vacuum-separated HfO2 (111) slab containing 10 cation planes and constructed from the non-centrosymmetric orthorhombic structure (space group Pca2_1), c as polar axis, F⁻ bound to the positive polar surface and F on O sites of the negative one, areal density 1 per 45 Å² each; r²SCAN+rVV10 (remark: not checked against measurements); surface stress component parallel to the 7.11 Å lattice vector (positive = tensile): 4.42 N/m; surface stress perpendicular to the 7.11 Å cell edge (tensile positive): 3.39 N/m; magnitude of the surface shear stress along the 7.11 Å cell edge: 0.09 N/m